Calculated properties

hexagonal (wurtzite) ZnO(10-10), starting from the bare surface, with 2 Cl in place of O at 0.7 per nm², recoil ejection of ZnCl from the surface, outward normal kick, whole ZnCl moiety with shared ligands, anchored by 2 Zn-O, 1 Zn-Cl and 1 Cl-Zn bonds, Zn 1.71 Å below the highest atom, 1.34 nm² cell, 0 K by r²SCAN molecular dynamics (remark: not checked against measurements) => outward kinetic energy left to the ZnCl2 once it has escaped (estimated after a recoil of 8.061 eV) 0.74 eV, outward kinetic energy left to the ZnCl2 once it has escaped (estimated after a recoil of 8.623 eV) 1.08 eV